Relaxed structures from a DFT study of N on O's site near the interface of amorphous Al2O3 on amorphous InGa3Zn2O8

They can include metastable forms and reference structures, such as a clean host or a free molecule. Learned potentials proposed many of the starting structures, and made any amorphous part.

A periodic cell (Al52Ga30In10NO157Zn20, net moment 1 μB), relaxed in HSE06:
270
Lattice="11 0 0 0 11 0 0 0 25.3497" pbc="T T T"
Ga 8.372 3.939 0.215
O 7.867 9.354 0.217
O 0.275 9.895 0.279
In 2.532 3.894 0.399
Zn 7.538 0.294 0.696
Zn 3.584 0.661 0.664
O 5.593 7.197 0.682
Ga 5.542 5.25 0.933
Ga 9.583 9.079 0.923
Ga 3.453 7.336 0.984
O 3.685 5.46 1.125
O 8.952 5.494 1.13
O 5.783 3.178 1.19
In 10.982 6.187 1.229
O 1.519 7.712 1.177
O 8.987 2.86 1.585
O 0.336 0.986 1.74
O 2.958 2.288 1.656
Zn 10.933 2.875 1.652
O 3.278 10.105 1.748
Zn 1.43 9.687 1.894
O 8.974 10.536 2.141
O 6.272 0.326 2.183
O 0.749 4.479 2.331
O 9.874 7.794 2.321
Ga 6.043 2.074 2.593
Zn 8.298 6.408 2.747
O 5.987 5.521 2.768
O 3.939 7.804 2.767
Ga 10.277 0.384 3.141
O 7.245 7.991 3.108
Zn 8.683 3.659 3.272
Ga 2.811 1.995 3.437
Ga 5.614 7.282 3.366
Ga 3.848 9.863 3.46
In 7.283 9.999 3.476
O 0.364 9.835 3.595
O 4.64 2.507 3.825
Zn 4.75 4.538 3.827
O 7.284 2.425 3.904
O 0.931 6.724 3.892
Ga 10.692 8.078 3.964
O 2.858 0.34 4.138
Ga 1.263 4.812 4.068
O 9.998 1.845 4.284
O 8.692 5.237 4.286
Zn 2.779 7.135 4.283
O 5.415 9.713 4.39
O 1.772 2.957 4.559
O 3.114 5.215 4.649
O 8.626 10.676 4.944
O 2.952 8.902 5.024
Zn 1.59 10.323 5.123
Ga 8.287 1.517 5.2
O 5.158 7.191 5.197
Ga 5.449 2.44 5.537
O 5.881 4.234 5.538
O 10.017 8.024 5.639
O 0.52 4.692 5.807
Zn 10.648 2.933 5.889
Ga 4.598 8.823 5.986
O 6.615 1.145 6.079
In 7.788 5.027 6.172
Zn 4.763 5.741 6.342
O 8.716 2.855 6.49
In 2.404 3.834 6.515
Zn 10.757 6.342 6.587
O 4.034 2.448 6.733
In 9.13 9.602 6.715
O 0.564 10.294 6.704
O 4.529 10.434 6.982
O 7.112 9.214 7.238
Ga 6.293 10.834 7.369
O 0.931 2.472 7.457
O 9.229 5.657 7.459
O 1.329 7.075 7.481
N 6.351 6.018 7.622
O 3.581 5.091 7.712
Zn 1.475 0.596 7.791
O 4.218 8.047 7.792
Ga 0.848 8.757 7.8
O 8.882 0.293 8.104
Ga 4.434 1.935 8.444
In 8.036 2.252 8.486
O 10.108 8.848 8.487
O 6.127 1.197 8.681
Zn 2.872 6.712 8.715
Ga 3.863 9.787 8.663
In 6.204 7.851 8.776
O 3.15 0.745 8.883
Ga 5.384 4.862 8.936
O 2.036 9.546 8.908
O 7.111 4.06 9.042
Ga 0.363 2.75 9.233
Zn 8.807 5.143 9.241
O 9.642 3.228 9.553
O 4.472 3.315 9.647
O 5.486 9.725 9.616
O 0.263 0.889 9.722
Ga 9.591 10.974 9.816
O 1.594 3.963 9.865
O 4.799 6.312 9.98
O 7.777 7.368 10.022
Ga 9.499 7.937 9.954
Zn 1.943 0.06 10.376
O 10.047 6.251 10.394
Zn 6.298 0.263 10.562
O 8.209 1.041 10.579
O 2.059 6.932 10.64
Ga 3.073 3.356 10.842
O 9.799 9.505 11.01
In 0.714 5.41 11.216
O 2.989 9.796 11.344
O 2.45 1.753 11.525
In 9.159 2.611 11.704
Zn 7.85 6.32 11.756
Ga 4.443 6.365 11.788
Ga 2.194 8.283 11.912
O 5.331 1.024 12.077
O 10.98 3.56 12.079
O 3.565 4.662 12.059
O 8.188 4.456 12.156
O 6.082 6.907 12.431
Zn 3.696 0.141 12.543
O 10.305 1.072 12.831
Ga 1.085 1.535 12.812
Ga 9.861 9.116 12.866
O 3.495 7.468 12.992
O 8.509 7.854 12.984
O 0.632 8.336 13.013
O 0.662 5.656 13.317
Ga 6.202 1.854 13.427
O 1.99 0.059 13.524
O 8.043 2.105 13.63
Ga 6.75 8.242 13.557
O 6.004 3.661 13.707
Al 0.15 4.068 13.846
Zn 4.13 4.133 13.789
Al 7.833 4.092 13.847
O 6.571 10.035 13.802
O 1.373 2.802 14.051
Al 0.722 7.073 14.297
O 9.726 10.032 14.456
Ga 9.459 0.949 14.591
O 9.542 4.027 14.607
O 7.514 5.608 14.811
Al 3.762 7.505 14.834
O 4.222 5.71 15.03
O 5.534 1.359 15.134
O 5.792 7.615 15.11
O 3.412 9.307 15.104
Al 2.049 10.478 15.159
O 2.115 6.818 15.287
O 10.353 7.291 15.348
Al 6.497 10.842 15.335
O 3.328 3.438 15.525
Al 5.896 5.796 15.64
Al 8.792 6.502 15.746
Al 1.512 2.521 15.826
O 8.087 0.384 15.921
O 10.574 1.915 15.887
O 0.856 4.301 15.896
Al 2.559 5.139 15.869
Al 9.986 9.003 15.957
O 0.719 9.659 16.042
O 2.335 0.964 16.054
O 8.303 8.225 16.105
Al 4.833 2.705 16.178
Al 9.869 3.575 16.388
O 5.864 4.133 16.497
O 5.78 9.803 16.537
Al 4.116 9.357 16.749
Al 6.635 8.217 16.753
O 9.056 5.192 16.943
O 8.17 2.883 16.968
O 4.106 7.645 17.02
O 6.752 6.378 17.186
Al 7.388 4.432 17.368
Al 8.054 1.222 17.484
O 2.657 5.308 17.613
O 2.959 10.205 17.643
O 4.402 1.951 17.671
O 1.64 2.578 17.774
Al 1.211 9.633 17.773
Al 2.776 1.036 17.915
O 10.28 9.131 18.105
O 10.424 3.487 18.199
Al 2.938 6.979 18.152
O 1.486 7.969 18.241
O 6.633 0.622 18.34
Al 1.277 4.347 18.339
O 9.464 0.834 18.479
Al 0.026 1.818 18.529
O 6.932 8.537 18.48
O 0.992 0.225 18.58
O 0.217 5.746 18.597
Al 7.344 6.837 18.943
Al 9.561 5.076 18.954
Al 10.844 7.45 18.96
O 7.605 4.792 19.09
O 9.089 6.878 19.086
Al 5.234 1.556 19.216
Al 9.56 10.268 19.338
Al 6.471 10.063 19.401
O 4.807 9.364 19.637
O 3.493 0.941 19.668
O 3.555 6.802 19.775
O 6.061 2.913 20.134
O 1.975 4.256 20.068
O 6.053 6.443 20.099
O 0.574 1.909 20.243
O 8.068 10.099 20.218
Al 1.083 0.163 20.471
Al 6.238 4.702 20.527
O 5.81 0.467 20.627
Al 4.999 7.841 20.625
O 2.192 9.75 20.589
O 9.877 4.711 20.676
O 0.278 7.507 20.68
Al 3.868 10.474 20.67
Al 3.034 5.5 20.82
O 10.539 10.335 20.767
Al 1.4 3.042 21.242
O 4.457 4.596 21.386
Al 6.67 1.819 21.481
Al 0.136 5.835 21.53
Al 1.819 8.158 21.529
O 6.347 8.617 21.571
O 1.892 6.258 21.922
O 3.684 8.211 21.874
Al 7.71 9.584 21.878
O 8.344 2.35 21.974
O 7.276 4.879 22.031
Al 8.964 4.219 22.142
O 1.096 0.413 22.266
O 2.772 2.451 22.253
O 0.504 3.987 22.391
O 4.001 10.938 22.474
Al 10.72 10.184 22.584
Al 4.223 3.383 22.653
O 9.192 9.062 22.709
O 7.201 0.106 22.84
O 5.711 2.447 22.842
O 9.873 6.038 22.766
Al 2.567 0.823 23.037
O 0.909 8.837 23.035
Al 6.656 5.775 23.434
O 5.09 6.407 23.405
Al 8.53 1.365 23.461
Al 9.334 7.481 23.54
Al 4.293 7.922 23.474
Al 5.467 10.818 23.502
O 10.03 0.477 23.869
O 9.325 3.771 23.936
O 7.66 7.12 24.02
Al 0.091 3.964 24.063
O 5.468 9.156 24.118
O 4.113 3.485 24.411
O 2.968 8.029 24.633
O 2.147 0.543 24.687
Al 5.763 2.584 24.764
O 6.699 4.599 24.827
Al 1.135 8.396 24.777
O 5.167 0.858 24.894
O 7.58 1.901 24.863
O 0.973 5.145 25.007
O 10.349 7.707 24.981
Al 6.65 8.198 25.04
O 0.563 2.589 25.063
Al 0.44 0.749 25.22

A periodic cell (Al52Ga30In10NO157Zn20, net moment 1 μB), relaxed in HSE06:
270
Lattice="11 0 0 0 11 0 0 0 25.3497" pbc="T T T"
Ga 8.377 3.943 0.222
O 7.871 9.336 0.194
O 0.279 9.874 0.264
In 2.537 3.883 0.393
Zn 7.546 0.27 0.685
Zn 3.587 0.651 0.657
O 5.59 7.186 0.662
Ga 5.55 5.236 0.927
Ga 9.583 9.05 0.911
Ga 3.464 7.326 0.977
O 3.693 5.448 1.126
O 8.96 5.501 1.109
O 5.797 3.169 1.183
In 10.993 6.175 1.244
O 1.53 7.702 1.177
O 2.959 2.273 1.639
O 8.986 2.856 1.576
Zn 10.939 2.851 1.637
O 0.35 0.96 1.706
O 3.284 10.094 1.74
Zn 1.43 9.694 1.886
O 8.978 10.492 2.124
O 6.312 0.325 2.193
O 0.745 4.457 2.334
O 9.873 7.775 2.314
Ga 6.098 2.079 2.59
Zn 8.287 6.342 2.747
O 6.006 5.516 2.758
O 3.958 7.799 2.76
Ga 10.269 0.381 3.095
O 7.268 7.967 3.111
Ga 2.848 1.984 3.424
Zn 8.823 3.53 3.359
Ga 5.63 7.272 3.365
Ga 3.858 9.858 3.452
In 7.305 9.979 3.484
O 0.364 9.831 3.599
O 4.667 2.493 3.799
Zn 4.751 4.522 3.801
O 0.908 6.706 3.881
O 7.257 2.434 3.975
Ga 10.683 8.075 3.951
O 2.865 0.329 4.13
Ga 1.284 4.772 4.068
O 9.919 1.841 4.152
Zn 2.753 7.138 4.231
O 8.718 5.189 4.294
O 5.424 9.71 4.385
O 1.857 2.979 4.544
O 3.148 5.252 4.627
O 2.958 8.884 5.014
O 8.645 10.634 4.976
Zn 1.595 10.317 5.122
Ga 8.362 1.492 5.206
O 5.232 7.194 5.207
Ga 5.525 2.422 5.492
O 5.854 4.239 5.529
O 10.018 8.016 5.645
O 0.645 4.772 5.843
Ga 4.604 8.805 5.967
O 6.65 1.105 6.082
In 7.743 5.057 6.13
Zn 4.738 5.746 6.309
O 8.624 2.813 6.545
In 2.442 3.772 6.486
Zn 10.365 3.586 6.636
Zn 10.824 6.431 6.563
O 4.079 2.41 6.698
In 9.152 9.605 6.748
O 0.625 10.299 6.753
O 4.54 10.402 6.989
O 7.146 9.198 7.296
O 9.431 5.312 7.372
Ga 6.304 10.81 7.35
O 1.365 7.095 7.532
O 0.898 2.6 7.596
N 6.419 6.014 7.581
O 3.627 5.047 7.712
Zn 1.391 0.715 7.769
O 4.244 8.018 7.771
Ga 0.896 8.78 7.864
O 8.917 0.287 8.149
Ga 4.417 1.889 8.414
In 7.991 2.223 8.545
O 10.13 8.799 8.48
O 6.104 1.143 8.696
Zn 2.925 6.695 8.704
Ga 3.872 9.744 8.656
O 3.092 0.725 8.823
In 6.215 7.818 8.788
Ga 5.372 4.824 8.883
O 7.109 4.072 9.032
O 2.086 9.436 9.039
Zn 8.814 5.176 9.235
Ga 0.387 2.76 9.416
O 9.631 3.219 9.583
O 4.485 3.263 9.631
O 5.472 9.669 9.653
O 0.269 0.881 9.79
O 1.644 3.982 9.94
O 4.842 6.286 9.928
O 7.856 7.196 9.939
Ga 9.581 10.991 9.871
Ga 9.542 7.912 9.97
O 10.204 6.251 10.295
Zn 1.978 0.031 10.368
Zn 6.257 0.233 10.582
O 8.178 1.045 10.606
O 2.278 6.894 10.758
Ga 3.128 3.326 10.867
O 9.764 9.486 11.017
In 0.796 5.43 11.255
O 3.025 9.821 11.408
O 2.452 1.736 11.531
In 9.138 2.625 11.726
Ga 4.311 6.41 11.717
Zn 7.732 6.305 11.757
Ga 2.217 8.329 11.983
O 5.318 1.05 12.085
O 10.973 3.561 12.073
O 3.584 4.653 12.062
O 8.172 4.476 12.164
O 5.989 6.977 12.353
Zn 3.693 0.171 12.599
O 10.29 1.066 12.827
Ga 1.073 1.516 12.812
Ga 9.824 9.088 12.879
O 8.447 7.853 12.952
O 0.605 8.313 13.003
O 3.475 7.478 13.065
O 0.688 5.642 13.337
Ga 6.198 1.864 13.437
O 1.968 0.049 13.546
Ga 6.682 8.252 13.53
O 8.039 2.111 13.635
O 6.008 3.669 13.724
Al 0.149 4.056 13.849
Zn 4.147 4.168 13.799
O 6.541 10.046 13.796
Al 7.829 4.102 13.857
O 1.366 2.787 14.047
Al 0.725 7.067 14.309
O 9.714 10.021 14.456
Ga 9.452 0.943 14.593
O 9.537 4.029 14.603
O 7.504 5.618 14.808
Al 3.753 7.509 14.886
O 5.524 1.361 15.137
O 4.212 5.712 15.063
O 5.788 7.614 15.112
O 3.408 9.318 15.132
Al 2.043 10.478 15.184
O 2.098 6.818 15.327
O 10.338 7.289 15.332
Al 6.483 10.842 15.337
O 3.319 3.437 15.524
Al 5.891 5.796 15.652
Al 1.508 2.518 15.825
Al 8.781 6.503 15.75
O 8.077 0.381 15.915
O 10.566 1.911 15.88
O 0.846 4.292 15.887
Al 2.548 5.131 15.878
Al 9.981 8.999 15.964
O 2.333 0.967 16.064
O 8.303 8.225 16.117
O 0.709 9.656 16.052
Al 4.823 2.707 16.184
Al 9.866 3.572 16.387
O 5.86 4.131 16.504
O 5.778 9.799 16.543
Al 6.637 8.218 16.757
Al 4.114 9.363 16.778
O 9.048 5.187 16.939
O 8.166 2.876 16.963
O 4.094 7.644 17.019
O 6.75 6.378 17.189
Al 7.386 4.421 17.372
Al 8.046 1.215 17.483
O 2.65 5.296 17.621
O 4.395 1.95 17.676
O 2.944 10.207 17.655
O 1.631 2.577 17.778
Al 1.201 9.627 17.784
Al 2.767 1.038 17.924
O 10.275 9.125 18.109
O 10.415 3.482 18.199
Al 2.927 6.97 18.152
O 1.479 7.963 18.246
O 6.627 0.614 18.34
Al 1.272 4.34 18.351
O 9.459 0.831 18.474
Al 0.017 1.817 18.534
O 6.928 8.53 18.487
O 0.98 0.223 18.583
O 0.211 5.74 18.594
Al 7.34 6.831 18.947
Al 9.557 5.068 18.958
Al 10.838 7.442 18.966
O 7.604 4.783 19.09
O 9.085 6.87 19.09
Al 5.231 1.547 19.217
Al 9.56 10.269 19.337
Al 6.467 10.051 19.417
O 4.791 9.357 19.615
O 3.484 0.938 19.672
O 3.553 6.791 19.77
O 6.064 2.899 20.133
O 1.972 4.251 20.074
O 6.048 6.43 20.098
O 0.568 1.907 20.247
O 8.072 10.107 20.215
Al 1.08 0.159 20.472
Al 6.236 4.688 20.526
O 5.802 0.453 20.623
Al 4.993 7.835 20.609
O 2.184 9.742 20.583
O 9.88 4.698 20.676
O 0.277 7.492 20.683
Al 3.861 10.462 20.665
Al 3.038 5.492 20.822
O 10.538 10.328 20.766
Al 1.401 3.033 21.247
O 4.458 4.581 21.381
Al 6.674 1.8 21.479
Al 0.141 5.819 21.536
Al 1.817 8.149 21.528
O 6.349 8.63 21.527
O 1.898 6.253 21.924
O 3.685 8.21 21.863
Al 7.717 9.58 21.872
O 8.347 2.341 21.967
O 7.277 4.865 22.026
Al 8.964 4.207 22.142
O 1.097 0.406 22.264
O 2.774 2.442 22.253
O 0.511 3.987 22.392
O 4.002 10.927 22.466
Al 10.722 10.172 22.582
Al 4.228 3.37 22.652
O 9.194 9.047 22.702
O 7.203 0.101 22.826
O 5.713 2.43 22.838
O 9.873 6.022 22.765
Al 2.571 0.812 23.031
O 0.912 8.827 23.03
Al 6.656 5.762 23.426
O 5.091 6.399 23.379
Al 8.537 1.363 23.459
Al 9.336 7.466 23.536
Al 4.291 7.911 23.463
Al 5.469 10.81 23.493
O 10.032 0.464 23.859
O 9.325 3.752 23.933
O 7.658 7.11 24.002
Al 0.09 3.957 24.064
O 5.473 9.143 24.096
O 4.123 3.476 24.409
O 2.97 8.013 24.625
O 2.155 0.523 24.678
Al 5.772 2.566 24.763
O 6.705 4.592 24.82
Al 1.138 8.382 24.775
O 5.171 0.841 24.89
O 7.58 1.88 24.858
O 0.573 2.575 25.046
O 0.975 5.134 25.011
O 10.355 7.688 24.974
Al 6.651 8.186 25.024
Al 0.447 0.732 25.201

A periodic cell (Al52Ga30In10NO157Zn20, charge -1), relaxed in HSE06:
270
Lattice="11 0 0 0 11 0 0 0 25.3497" pbc="T T T"
Ga 8.349 3.968 0.224
O 7.845 9.35 0.181
O 0.254 9.88 0.246
In 2.503 3.888 0.398
O 5.567 7.182 0.631
Zn 7.515 0.287 0.702
Zn 3.568 0.651 0.656
Ga 5.52 5.242 0.944
Ga 9.552 9.066 0.905
Ga 3.433 7.332 0.975
O 3.664 5.459 1.091
O 8.919 5.523 1.118
O 5.768 3.18 1.176
In 10.958 6.192 1.25
O 1.498 7.711 1.163
O 2.934 2.269 1.626
Zn 10.879 2.841 1.619
O 8.934 2.88 1.584
O 0.3 0.958 1.693
O 3.251 10.083 1.714
Zn 1.393 9.703 1.879
O 8.931 10.509 2.114
O 6.268 0.337 2.203
O 0.704 4.442 2.276
O 9.824 7.797 2.302
Ga 6.051 2.099 2.594
O 3.92 7.801 2.747
O 5.972 5.537 2.766
Zn 8.232 6.345 2.766
Ga 10.22 0.392 3.098
O 7.224 7.971 3.138
Ga 2.829 1.984 3.416
Zn 8.776 3.559 3.375
Ga 5.58 7.289 3.413
Ga 3.814 9.821 3.432
In 7.257 9.987 3.497
O 0.319 9.844 3.582
O 4.631 2.512 3.795
O 0.851 6.71 3.821
Zn 4.742 4.577 3.888
Ga 10.645 8.084 3.94
O 7.225 2.449 3.964
Ga 1.222 4.745 4.008
O 2.853 0.314 4.099
O 9.873 1.861 4.146
Zn 2.719 7.093 4.247
O 8.655 5.208 4.329
O 5.375 9.641 4.375
O 1.766 2.922 4.511
O 3.032 5.196 4.492
O 2.882 8.867 4.994
O 8.633 10.645 4.951
Zn 1.561 10.332 5.093
Ga 8.315 1.499 5.199
O 5.062 7.125 5.204
Ga 5.49 2.427 5.487
O 5.827 4.234 5.554
O 9.973 8.025 5.634
O 0.544 4.755 5.753
O 6.59 1.058 6.011
Ga 4.509 8.754 5.971
In 7.709 5.083 6.198
In 2.398 3.796 6.394
Zn 10.792 6.413 6.519
O 8.573 2.788 6.571
Zn 10.341 3.543 6.62
Zn 4.84 5.761 6.578
O 4.037 2.395 6.67
In 9.127 9.62 6.737
O 0.613 10.336 6.732
O 4.474 10.37 6.97
O 7.119 9.204 7.254
Ga 6.236 10.796 7.31
O 9.459 5.266 7.395
O 1.28 7.143 7.497
O 0.904 2.573 7.552
O 3.38 5.09 7.611
Zn 1.498 0.711 7.718
N 6.443 5.901 7.712
O 4.193 7.998 7.802
Ga 0.869 8.825 7.849
O 8.96 0.278 8.143
Ga 4.431 1.965 8.394
O 10.113 8.859 8.505
O 6.105 1.153 8.647
In 8.036 2.165 8.576
Zn 2.829 6.638 8.651
In 6.223 7.772 8.732
Ga 3.87 9.72 8.664
O 3.122 0.798 8.856
O 2.07 9.517 8.998
Ga 5.739 4.82 9.126
Zn 8.897 5.06 9.242
Ga 0.476 2.718 9.379
O 7.299 3.898 9.496
O 9.732 3.148 9.564
O 4.559 3.341 9.604
O 5.481 9.67 9.613
O 0.316 0.868 9.823
Ga 9.651 10.95 9.849
O 1.685 3.983 9.928
O 4.919 6.256 10.02
Ga 9.525 7.936 9.973
O 7.803 7.403 10.059
O 10.109 6.239 10.33
Zn 2.011 0.055 10.375
Zn 6.281 0.207 10.54
O 8.219 0.978 10.604
O 2.139 6.937 10.655
Ga 3.193 3.381 10.837
O 9.867 9.485 11.042
In 0.779 5.438 11.194
O 3.039 9.82 11.403
O 2.52 1.8 11.563
In 9.13 2.611 11.667
Zn 7.871 6.323 11.758
Ga 4.491 6.376 11.796
Ga 2.248 8.294 11.926
O -0.001 3.536 12.002
O 5.369 1.027 12.071
O 3.63 4.673 12.08
O 8.296 4.495 12.225
O 6.124 6.899 12.475
Zn 3.715 0.193 12.568
Ga 1.117 1.59 12.819
O 10.332 1.118 12.858
Ga 9.905 9.104 12.89
O 3.535 7.463 13.009
O 8.553 7.846 13.011
O 0.68 8.33 13.035
O 0.625 5.651 13.305
Ga 6.233 1.859 13.42
O 2.003 0.113 13.544
O 8.069 2.117 13.639
Ga 6.792 8.242 13.576
O 6.043 3.667 13.701
Al 0.074 4.055 13.712
Zn 4.172 4.146 13.807
O 6.605 10.034 13.807
Al 7.863 4.092 13.877
O 1.317 2.874 14.096
Al 0.738 7.056 14.305
O 9.758 10.034 14.47
Ga 9.489 0.953 14.6
O 9.582 4.027 14.642
O 7.542 5.603 14.837
Al 3.783 7.5 14.849
O 5.553 1.36 15.126
O 4.255 5.711 15.054
O 5.82 7.618 15.125
O 3.419 9.308 15.103
Al 2.061 10.488 15.164
O 2.135 6.778 15.28
Al 6.52 10.845 15.335
O 10.379 7.286 15.369
O 3.349 3.433 15.518
Al 5.924 5.799 15.655
Al 8.816 6.501 15.768
O 8.107 0.385 15.922
O 10.591 1.907 15.918
Al 1.496 2.52 15.862
Al 2.607 5.125 15.905
Al 10.009 9.002 15.979
O 0.742 9.658 16.048
O 2.347 0.973 16.058
O 0.916 4.286 16.143
O 8.322 8.223 16.114
Al 4.849 2.697 16.181
Al 9.896 3.568 16.421
O 5.881 4.126 16.499
O 5.797 9.806 16.534
Al 4.131 9.367 16.746
Al 6.652 8.22 16.76
O 8.18 2.875 16.968
O 9.067 5.183 16.959
O 4.115 7.656 17.014
O 6.765 6.377 17.198
Al 7.401 4.42 17.377
Al 8.064 1.214 17.491
O 2.733 5.316 17.644
O 2.969 10.209 17.639
O 4.415 1.943 17.671
O 1.651 2.534 17.819
Al 1.23 9.627 17.778
Al 2.786 1.033 17.927
O 10.283 9.117 18.087
O 10.412 3.465 18.228
Al 1.267 4.352 18.233
Al 2.963 6.989 18.164
O 1.499 7.963 18.239
O 6.641 0.61 18.339
O 9.472 0.821 18.481
O 6.94 8.532 18.486
O 0.988 0.202 18.595
Al 0.034 1.807 18.551
O 0.213 5.746 18.565
Al 9.57 5.067 18.959
Al 7.348 6.83 18.953
Al 10.851 7.437 18.953
O 7.606 4.784 19.095
O 9.093 6.873 19.094
Al 5.244 1.539 19.216
Al 9.568 10.254 19.331
Al 6.473 10.048 19.421
O 4.801 9.353 19.623
O 3.506 0.925 19.667
O 3.559 6.812 19.791
O 1.943 4.264 20.038
O 6.069 2.899 20.127
O 6.049 6.433 20.096
O 8.079 10.102 20.215
O 0.56 1.885 20.266
Al 1.075 0.143 20.479
Al 6.23 4.688 20.522
O 5.819 0.453 20.624
Al 4.996 7.833 20.628
O 2.186 9.735 20.575
O 9.877 4.702 20.676
O 0.288 7.485 20.669
Al 3.861 10.451 20.669
Al 3.023 5.482 20.795
O 10.539 10.303 20.764
Al 1.388 3.054 21.218
O 4.445 4.57 21.356
Al 6.67 1.808 21.482
Al 0.145 5.817 21.532
Al 1.821 8.144 21.525
O 6.357 8.628 21.529
O 1.905 6.249 21.919
O 3.683 8.239 21.87
Al 7.714 9.588 21.874
O 8.34 2.347 21.973
O 7.267 4.869 22.023
Al 8.956 4.221 22.142
O 2.754 2.445 22.23
O 1.093 0.378 22.268
O 0.503 3.993 22.386
O 3.996 10.944 22.462
Al 4.207 3.371 22.641
Al 10.714 10.162 22.583
O 9.185 9.049 22.703
O 7.194 0.104 22.829
O 5.698 2.438 22.831
O 9.866 6.031 22.751
Al 2.559 0.823 23.027
O 0.897 8.81 23.023
O 5.075 6.403 23.33
Al 6.636 5.764 23.422
Al 8.52 1.362 23.462
Al 9.32 7.466 23.532
Al 4.276 7.911 23.469
Al 5.458 10.816 23.495
O 10.018 0.467 23.848
O 9.306 3.778 23.936
O 7.641 7.111 23.994
Al 0.074 3.969 24.058
O 5.457 9.147 24.09
O 4.09 3.471 24.396
O 2.949 8.013 24.618
O 2.137 0.536 24.672
Al 5.749 2.579 24.76
O 6.675 4.596 24.814
Al 1.114 8.377 24.771
O 5.155 0.848 24.888
O 7.56 1.884 24.855
O 0.544 2.579 25.033
O 0.949 5.151 25.001
O 10.328 7.693 24.969
Al 6.636 8.189 25.018
Al 0.426 0.736 25.192
